low-density a-InGaZnO4 (ρ = 5.24 g/cm³), Ga atom (bonded to 4 O; 3.60 Å from the defect) at interstitial H (charge -1; as H on metal; nearest metals Zn at 1.7 Å, Zn at 1.8 Å, Zn at 2.9 Å, In at 3.0 Å and Ga at 3.6 Å) by LAK on r²SCAN geometries (remark: such values missed their lab check; a learned potential made the glass; usually not the lowest form at this charge; includes a lasting rearrangement of the glass) -> ⁷¹Ga quadrupolar coupling constant C_Q 7.0 MHz